Computed values

We ran HSE06 on MoPt3Cu2 (P4/mmm) and found that its D(E) averaged from about 0.2 eV below to about 0.2 eV above E_F is 0.441 states/eV per atom.
We ran HISS on the (110) surface of CaMg4La5 (P4/mmm) (11.1 Å film) (remark: doubtful) and found that its D(E) averaged from about 0.2 eV below to about 0.2 eV above E_F is 0.941 states/eV per atom.
We ran GGA-PBEsol on the (10-10) face of TiTa2Mo6 (P-31m) (13.3 Å film) and found that its electron work function is 4.6 eV.
When the (110) surface of NiCuAl2 (P4/mmm) (6.1 Å film) is calculated with SCAN+rVV10 (remark: doubtful: it includes the strain energy of another functional's geometry), the E_surf is 1.8 J/m².
When the (10-10) face of Ba2SrS3 (P-3m1) (11.4 Å film) is calculated with GGA-PBEsol, the E_surf is 1.0 J/m².
We ran Stillinger-Weber (force field) on the (100) face of ordered Cd0.4Zn0.6S0.6Se0.4 (Imm2) (7.9 Å film) and found that its E_surf is 1.0 J/m².
When the (010) face of SrRh2B2 (Fddd) (7.0 Å film) is calculated with HSE06, the D(E) averaged from about 0.2 eV below to about 0.2 eV above E_F is 0.296 states/eV per atom.
We ran LDA on a B substitutional on Si (B_Si) in wurtzstannite Cu2ZnSiSe4 (1 in 4) (remark: doubtful: it includes the strain energy of another functional's geometry) and found that its substitution energy is 1.0 eV.
We ran r²SCAN+rVV10 on La2NiCuGe2 (P-6m2) and found that its V/N is 21 Å³ per atom.
When the (001) surface of AuSn (Pnma) (5.6 Å film) is calculated with HSE06, the theoretical E_g is 0.0 eV. Experimentally, bulk AuSn (B8_1, P63/mmc) has a band gap of 0 eV (a metal, no gap).
When the (101) surface of TiAu2 (I4/mmm) (15.8 Å film) is calculated with r²SCAN+D3(BJ)-ATM, the electron work function is 4.9 eV.
We ran LDA on the (101) face of RhPt4Al5 (P4/m) (5.6 Å film) and found that its electron work function is 4.6 eV.
We ran LDA on ScAgZn2 (F-43m) and found that its D(E) averaged from about 0.2 eV below to about 0.2 eV above E_F is 0.430 states/eV per atom and its average band velocity magnitude at E_F is 5.788 10⁵ m/s.
We ran r²SCAN on a neutral Ba antisite on the Ca site (Ba_Ca) in ordered Ba0.875Ca0.125 (Fm-3m) (32-atom cell) and found that its D(E) averaged from about 0.4 eV below to about 0.4 eV above E_F is 1.685 states/eV per atom.
We ran BEEF-vdW on a neutral vacant Ni site (Va_Ni) in σ-Ni2P2O7 (P21/c) (44-atom cell) (remark: not the ground state) and found that its total spin moment per cell is 14.05 μ_B and its largest atomic spin magnetic moment is 1.734 μ_B.
When ordered InP0.2As0.4Sb0.4 (Imm2) is calculated with PET-OMat-S (machine-learned potential), the incompressibility is 44 GPa.
We ran PBE0 on a N substitutional on O (N_O) (4-fold site) in Ba3Fe2O5Br2 (I213) (1 in 10) (remark: not the ground state) and found that its theoretical widest gap in the density of states around E_F is 3.355 eV, its theoretical gap between the highest occupied and lowest unoccupied levels is 3.355 eV, its total spin moment per cell is 19 μ_B and its largest atomic spin magnetic moment is 4.109 μ_B.
When the (100) face of ordered BeHg0.5Zn1.5S3 (C2) (16.7 Å film) is calculated with sX-LDA, the theoretical E_g is 2.9 eV.
When a Cd substitutional on Si (Cd_Si) in fluorite-type NiSi2 (1 in 32) is calculated with r²SCAN (remark: doubtful), the substitution energy is 0.7 eV.
When the (101) surface of NiAlNO (P4/nmm) (6.3 Å film) is calculated with LDA, the ionization potential is 4.6 eV.
When a Na substitutional on Hf (Na_Hf) in Co2HfSi2 (I4/mmm) (1 in 5) is calculated with GGA-PBEsol, the substitution energy is 2.9 eV.
When the (001) face of Au2CuSn4 (C2/m) (11.7 Å film) is calculated with GGA-PBEsol, the E_surf is 0.6 J/m².
When the (100) face of EuAu2Ge2 (I4/mmm) (4.4 Å film) is calculated with HSE06, the theoretical E_g is 0.0 eV.
When ordered Hg0.2Zn0.8Te (I-4m2) is calculated with r²SCAN+D3(BJ)-ATM, the theoretical widest gap in the density of states around E_F is 1.197 eV and the theoretical gap between the highest occupied and lowest unoccupied levels is 1.197 eV.
When a (110) film of Y3Pt2Ni (about 12 Å thick ({110} on the underlying cubic axes), with Au for the outermost Pt) is calculated with GGA-PBEsol, the nearest-neighbor distance averaged over all atoms is 2.842 angstrom, the thickness between the outermost atoms is 9.922 angstrom and the substituent–host nearest-neighbor distance in the film is 2.943 angstrom.
When the (100) face of ordered SnSi1.5Ge1.5C (I-4m2) (3.7 Å film) is calculated with HSE06, the theoretical E_g is 0.0 eV.
We ran HISS on the (100) face of CaLa2Pd2 (P4/mbm) (11.9 Å film) (remark: doubtful: it includes the strain energy of another functional's geometry) and found that its E_surf is 0.9 J/m².
When a neutral vacant Pt site (Va_Pt) (next to 4 Ag and 8 Pt) in Pt3Ag5 (P4/mmm) (32-atom cell) is calculated with HSE06, the D(E) averaged from about 0.4 eV below to about 0.4 eV above E_F is 0.500 states/eV per atom.
When the (110) face of Ca3Zn2Si4 (C2/m) (7.7 Å film) is calculated with HSE06 (remark: doubtful: it includes the strain energy of another functional's geometry), the E_surf is 1.0 J/m².
When a Ga substitutional on Sn (Ga_Sn) in UAu2Sn (R-3m) (1 in 8) is calculated with LDA, the D(E) averaged from about 0.4 eV below to about 0.4 eV above E_F is 1.883 states/eV per atom, the total spin moment per cell is 0.000 μ_B and the largest atomic spin magnetic moment is 1.966 μ_B.
When a neutral vacant S site (Va_S) (site 1 of 2) in ordered CdS0.4Se0.2Te0.4 (Cm) (30-atom cell, from the pure elements) is calculated with PET-MAD-S 1.6+D3(BJ) (machine-learned potential), the E_form is 3.1 eV.
We ran PBEsol+DMFT on VW2CN2 (P-6m2) and found that its maximum PM-phase persistent d-shell moment is 0.176 μ_B and its maximum short-time (τ = 0) d-shell moment is 1.708 μ_B.